First-principles data

Crystal & Case & Method & Remark & Initial-state O 1s binding energy relative to the average for oxygen in the defect-free film [eV] & Initial-state O 1s core-level shift (CLS) from the same atom's binding energy in the pristine structure [eV] \\
\hline
amorphous phase of InGaZnO4 (270 K/ps quench) & O atom (neighbours In at 2.03 Å (which has 5 O), In at 2.04 Å (5 O), In at 2.36 Å (6 O); 3.99 Å from the defect) at an O vacancy (charge 0; the missing O was bonded to 1 In, 1 Ga and 2 Zn; nearest metals In at 1.6 Å, Zn at 1.8 Å, Ga at 2.3 Å, Zn at 2.8 Å and Ga at 3.4 Å) & r2SCAN & not checked against measurements; a learned potential made the glass; with the core hole its sign may differ & -0.95 & -0.43 \\